DFT results

Q: What does r2SCAN meta-GGA give for PbReO4I [#31]?
A: The conduction-band effective mass is 2.90 mₑ.

Task: estimate the r²SCAN+U result for BeMnSi2O6 [C2/c].
Answer: conduction-band effective mass 0.53 mₑ

Q: What does r²SCAN+rVV10 give for Ba3TbInS6 [#167]?
A: The conduction-band effective mass is 0.68 mₑ.

Task: estimate the r²SCAN+rVV10 result for RbTl2F3 [#26].
Answer: conduction-band effective mass 0.51 mₑ

Task: estimate the r²SCAN+rVV10 result for ScTeCl [#59].
Answer: conduction-band effective mass 1.40 mₑ

Task: estimate the r²SCAN+rVV10 result for YMnInSe3 [#63].
Answer: conduction-band effective mass 1.90 mₑ

Task: estimate the r²SCAN+rVV10 result for CsPbI2F [P4/mmm].
Answer: conduction-band effective mass 0.23 mₑ

Q: What does r2SCAN meta-GGA give for HoWB4 [Pbam]?
A: The conduction-band effective mass is 0.51 mₑ.

Task: estimate the r²SCAN+rVV10 result for Cs2GeO2S [#12].
Answer: conduction-band effective mass 0.43 mₑ

Q: What does r²SCAN+rVV10 give for RbKLi2Se2 [P4mm]?
A: The conduction-band effective mass is 0.30 mₑ.

Q: What does r2SCAN meta-GGA give for Ra2PbThO6 [R-3]?
A: The conduction-band effective mass is 0.54 mₑ.

Task: estimate the r²SCAN+U result for BiMnTeO6 [#14].
Answer: conduction-band effective mass 3.20 mₑ